According to ωB97M-V//ωB97X-D3(BJ), the gas-phase dissociation AlMe(OMe)2⁺ → AlMe(OMe)⁺ + OCH3 (remark: not checked against measurements) has a 0 K dissociation energy of 1.72 eV.

At the LAK + Boltzmann transport with a constant mean free path level, Y2Ni12P7 in P-6, hexagonal (r2SCAN structure) (remark: the same calculation in r2SCAN missed its lab check; so anisotropic that a polycrystal's value can lie far from the mean) shows a low-field Hall coefficient R_0 for H ∥ a at T = 295 K of 2.45 ×10⁻¹⁰ m³/C, an ordinary Hall coefficient R_0 in the low-field limit (T = 295 K, H ∥ c, negative for electrons) of 10.4 ×10⁻¹⁰ m³/C and an ordinary Hall coefficient R_0 in the weak-field limit at 295 K, averaged over directions (negative for electron-like carriers) of 5.09 ×10⁻¹⁰ m³/C.

At the harmonic transition-state theory on RPBE//rev-vdW-DF2 level, the reaction Al(C2H5)3Cl* + CoCl* → Al(C2H5)2Cl* + Co(C2H5)Cl* on Al/Co-terminated CoAl(110) (remark: the program warned about an electronic state; the path may rise further; the barrier may be far too high, as the path may not begin at the reactant's lowest pose; only an estimate, as no saddle converged; further bonds break past the saddle) shows a log10 of the forward rate constant in s⁻¹ at 200 °C, per site at unit coverages of 8.1, a log10 of the forward rate constant in s⁻¹ at 300 °C, per site at unit coverages of 9.4, a log10 of the forward rate constant in s⁻¹ at 400 °C, per site at unit coverages of 10.2 and a common logarithm of the rate constant of the back reaction in s⁻¹ per site, at 300 °C and unit coverages of 0.3.

According to LC-ωPBE-D3(BJ)/SMD//B3LYP-D4, the aqueous cleavage of the Si-N bond of Si(NH2)2-NH in the ring Si(NH2)2NH(SiH2NH) (a cluster model of silicon nitride) by acid hydrolysis with H3O⁺ (3 further explicit waters, etchant at 1 mol/L, associative path) (remark: this method missed its lab check) has a ΔG(INT4) vs. separated reactants (adduct, 25 °C) of -101.3 kJ/mol, a G_rel of the 5th TS (Si-N bond scission, T = 25 °C, referenced to separated reactants) of -94.1 kJ/mol and a relative Gibbs energy of the post-reaction complex (25 °C, separated reactants as zero) of -170.0 kJ/mol.

According to r2SCAN ΔSCF on r2SCAN+rVV10 geometries, an O atom (in C2H3O2; bonded to C, and to 2 Hf of the surface) of reacted acetic acid (split into C2H3O2 (on Hf) and H (on N)) on aminated monoclinic HfO2(001) (bridging NH2: 3.8 nm⁻², bridging OH: 3.8 nm⁻²) (coverage 0.95 per nm²) (remark: not checked against measurements; the surface is metastable, as it has a lower form; other products may be lower) has an O 1s binding energy minus that of O bonded to C in gaseous AcOH of -1.75 eV, an initial-state contribution to the O 1s core-level shift relative to O bonded to C in gas-phase AcOH of 0.30 eV and a final-state effect on the O 1s core-electron binding energy shift from O bonded to C in gaseous AcOH of -2.05 eV.

According to RPBE on rescaled r2SCAN geometries, fluorine hopping between interstitial positions in titanium disilicide in Fddd, orthorhombic (with a the shortest axis and c the longest) (remark: not checked against measurements; by separate channels that join only at a higher energy) has an energy barrier to diffusion parallel to the (010) plane uncorrected for zero-point vibrations of 0.27 eV and a ZPE-corrected (010) in-plane migration barrier (ZPE from r2SCAN) of 0.27 eV.

According to RPBE on rescaled r2SCAN geometries, a free-standing 0.45 nm thick (110) film of MoSi2 in I4/mmm (2 atomic layers, 300 K, current along [1-10]) (remark: not checked against measurements) has a conductance per unit width in the ballistic limit (Fermi energy shifted by -0.2 eV) of 4.66 G₀/nm, a conductance per unit width in the ballistic limit (Fermi energy shifted by -0.1 eV) of 4.82 G₀/nm, a conductance per unit width in the ballistic limit (Fermi energy shifted by +0.1 eV) of 3.94 G₀/nm and a conductance per unit width in the ballistic limit (Fermi energy shifted by +0.2 eV) of 3.80 G₀/nm.

At the LAK ΔSCF on r2SCAN geometries level, an O atom (bonded to 3 Hf at 2.04 to 2.15 Å; 3.1 Å from the defect's centre; 4.4 Å into the monoclinic HfO2(010) from the electrode's outer plane) at an O vacancy (4.3 Å into the monoclinic HfO2(010) from the electrode's outer plane) in a stack of (010)-oriented monoclinic HfO2 between two (001)-oriented TiN electrodes (remark: atoms' shifts narrowly missed their lab check; one small model of the interface; the stack has a lower, rebuilt form; includes a wider rearrangement of the stack) shows an E_B(O 1s, with defect) − E_B(O 1s, same atom without defect) of 0.69 eV.